Crystal  Symmetry  Case  Method  Remark  Electron effective mass m* [m0]  lab value
ZrMoWO8  Cm  uniaxially strained by -1.5% along [010]  GGA-PBEsol  -  0.85  -
MgC2  P4_2/mnm  +1.5% (110) biaxial strain, out-of-plane dimension fixed  rSCAN  -  0.44  -
Ag2InAsTe4  I-4  -  mTASK  -  0.36  -
ZnTe  P6_422  under 4 GPa pressure  HSE  -  0.24  ZnTe (cubic (Td), F-43m) at ambient pressure: electron mass = 0.12 m_e (single crystal)
C6H11NSe5  P1  under 8 GPa pressure  r2SCAN+D3(BJ)  -  1.05  -
PbZnTe2  R3m  -2% (0001) biaxial strain  rVV10  doubtful  0.33  -
Hf2SiGeO8  I-4m2  -  TPSS  -  0.56  -
In5GaAlN7  R3m  -  r²SCAN  -  0.13  -
Mg2SnO4  C2/m  uniaxially strained by +1.5% along [100]  MVS  -  0.33  -
cubic perovskite CsTaO3  -  -  vdW-DF3-opt1  -  0.40  -
Cd2Zn3SSe4  R3m  -  GGA-PBEsol  -  0.08  -
β-V2O5  P21/m  -  LDA (VWN)  doubtful  0.97  -